First-principles data

Calculations on EuSnN<sub>2</sub> in #156 with MACE-MPA-0 (machine-learned potential) yield a bulk modulus of 67 GPa. With MACE-MPA-0 (machine-learned potential), we obtain for TiAlCo4 in F-43m a bulk modulus of 193 GPa. Calculations on FeIr<sub>2</sub>NbO<sub>8</sub> in #44 with MACE-MPA-0 (machine-learned potential) yield a bulk modulus of 221 GPa. Calculations on MnCo2Ge in Fm-3m with PET-OMat-S (machine-learned potential) yield a bulk modulus of 201 GPa. With GFN1-xTB (tight binding), we obtain for NiAs-type AlP in #194 a bulk modulus of 85 GPa. As measured, AlP (F-43m) has a bulk modulus of 95 GPa. With PET-OMat-S (machine-learned potential), we obtain for Fe2GaP in P21 a bulk modulus of 153 GPa. With r²SCAN, we obtain for LiBr in #216 a bulk modulus of 21 GPa. As measured, LiBr (rocksalt, Fm-3m) has a bulk modulus of 23.8 GPa (293 K). Calculations on Ti<sub>2</sub>Ni<sub>2</sub>GaP in #160 with r²SCAN yield a bulk modulus of 161 GPa. With GGA-PBE, we obtain for Mg3ZnN in Pm-3m a bulk modulus of 71 GPa. With GGA-PBE, we obtain for 4H-Cu in #194 a bulk modulus of 142 GPa. In the lab, Cu (Fm-3m) shows a bulk modulus of 137 GPa (300 K). Calculations on GeSiO4 in Cmmm with GGA-PBEsol yield a bulk modulus of 262 GPa. Calculations on Ge<sub>7</sub>C in #31 with GGA-PBEsol yield a bulk modulus of 79 GPa.